crystal	symmetry	method	remark	mixing energy relative to SrAgF4 and SrCuF4 in the I4/mcm structure [meV/atom]
Sr2CuAgF8	Fmmm	r2SCAN+D3(BJ)	doubtful: it includes the strain energy of another functional's geometry	-16.50